DFT results

Q: What does GGA-PBEsol give for cubic Au2CuSn (Fm-3m)?
A: The volume is 17.3 Å³/atom.

Q: What does r²SCAN+D3(BJ) give for monoclinic C10H16N2O3Te4 (C2/c)?
A: The volume is 12.9 Å³/atom.